Simulation summary

According to hybrid DFT (HSE06), Ge1 Hf2 O8 Sn1 (I4̄2m) has a calculated band gap of 4.25 eV.